{"compound": "InGaZnO4 (space group R3m) doped with 1.4×10²¹ cm⁻³ Mn on 11.1% of the Ga sites", "system": "layered Ga/Zn ordering, periodically repeated neutral impurities, r2SCAN lattice of the pure host crystal, spin-orbit coupling not included", "method": "DFT-r2SCAN", "remark": "not checked against measurements; the valence band edge is ill-defined", "ΔE on doping, lowest split VBM level (majority spin) [eV]": -0.303, "share of the majority-spin VBM spectral weight carried by the lowest split level [%]": 10, "change in energy with doping of the next-to-lowest level split from the top of the valence band, for majority spin [eV]": -0.001, "spectral weight of the 2nd-lowest sublevel of the split VB edge for majority spin [%]": 61, "dopant-induced energy shift of the third-lowest component of the split VBM, majority-spin channel [eV]": 0.217, "spectral weight of level 3 (third-lowest in energy) of the split valence band edge, majority spin [%]": 25}